HSE06 gives Rb2NpPuSe4 in P2/m, no. 10 a calculated band gap of 1.58 eV. r2SCAN+rVV10 gives YHfSb in P4/nmm, no. 129 a calculated band gap of 0.00 eV. HSE06 gives Cs2NaMnO4 in P2_1/m, no. 11 a calculated band gap of 3.58 eV. HSE06 predicts that C16H28N2O16S2 in P-1 has a calculated band gap of 4.03 eV. r2SCAN predicts that Y2CuPdO6 in P21/c has a calculated band gap of 0.18 eV. HSE06 gives La4Ir6O19 in I23, no. 197 a calculated band gap of 0.74 eV. HSE06 predicts that RbEu4F10 in I4/mmm, no. 139 has a calculated band gap of 0.00 eV. r2SCAN+rVV10 predicts that C15H7NO3S in P-1, no. 2 has a calculated band gap of 1.80 eV. r2SCAN predicts that In12Ga6Bi in P-1, no. 2 has a calculated band gap of 0.00 eV. HSE06 predicts that K3AgMnCl6 in R-3c, no. 167 has a calculated band gap of 4.86 eV. r2SCAN+U+rVV10 gives Rb2WBr4Cl2 in C2/m, no. 12 a calculated band gap of 1.40 eV. r2SCAN+rVV10 predicts that BaLaAgS3 in C2/m, no. 12 has a calculated band gap of 1.44 eV. HSE06 predicts that RbMo3S3 in P63/m has a calculated band gap of 0.00 eV. HSE06 gives CaMgP in I4/mmm a calculated band gap of 0.06 eV. HSE06 predicts that Ag2SnSiTe4 in Fmm2, no. 42 has a calculated band gap of 0.73 eV. HSE06 gives Mn2O3F in Cmcm a calculated band gap of 1.52 eV.